Calculated properties

We ran DFT (r2SCAN) on an O atom (bonded to 1 In, 1 Ga and 1 Zn; 2.86 Å from the defect) at an O vacancy (charge 0; the missing O was bonded to 2 In, 1 Ga and 1 Zn; nearest metals Ga at 1.6 Å, In at 1.9 Å, Zn at 2.0 Å, In at 2.3 Å and In at 3.6 Å) in a-InGaZnO₄ model prepared by cooling at 270 K/ps (remark: not checked against measurements; a learned potential made the glass; with the core hole its sign may differ) and found that its initial-state O 1s core-level binding energy shift relative to the O average in the defect-free film is -0.41 eV and its initial-state O 1s core-level binding energy shift relative to the same atom in the defect-free structure is -0.13 eV. When ZrO₂:Bi (Pca2₁, 6.25% cation-site substitution, 1.56% of O sites vacant for charge balance) (0 GPa, Zr₃₀Bi₂O₆₃ quasirandom supercell, single configuration, single domain, 1-axis on the long axis, 3-axis on the polarization vector as defined from cubic fluorite) is calculated with DFT (r2SCAN) (remark: not checked against measurements), the e33 is -1.36 C m⁻², the e31 is -2.05 C m⁻², the e32 is -1.90 C m⁻², the e15 is -0.37 C m⁻² and the e24 is 0.67 C m⁻². When SiMe3(NMe2) adsorbed on fluorinated monoclinic HfO2(-111), with 18.3 F per nm² (coverage 0.76 per nm², intact) is calculated with RPA@PBEsol//r2SCAN+rVV10 (remark: not checked against measurements; the surface is metastable, as it has a lower form; a bond of the surface opens), the electronic adsorption energy ΔE_ads, exothermic negative is -1.18 eV. When HfI4 adsorbed on a full inhibitor layer of acetylacetone (enol) (bound by Hacac → C5H7O2* + ½ H2; 2.7 per nm²), less one molecule per cell, on bare Cu(111) (1.48 nm² cell) is calculated with transition-state theory on optB88-vdW//r2SCAN+rVV10 (remark: not checked against measurements; the inhibitors move aside, over an unknown barrier; with estimated vibrations), the molecular desorption activation energy from the local Arrhenius slope at 250 °C is 3.09 eV, the log10 of the rate coefficient for molecular desorption in s⁻¹ at 150 °C is -18.6, the log10 of the rate coefficient for molecular desorption in s⁻¹ at 250 °C is -11.5 and the log10 of the rate coefficient for molecular desorption in s⁻¹ at 350 °C is -6.8.